Calculated properties

| formula | symmetry | system | theory | calculated energy band gap [eV] |
|---|---|---|---|---|
| NaBiW2Se8 | C2/m, #12 | - | HSE06 | 0.4 |
| SrMgSi | Pnma, #62 | +2% uniaxial strain along [100] | HSE06 | 0.4 |
| Hf5Ta | P-62m, #189 | - | WC | 0.0 |
| YInTa2O8 | P2, #3 | on the lattice of LaYTa2O8 | HSE06 | 4.7 |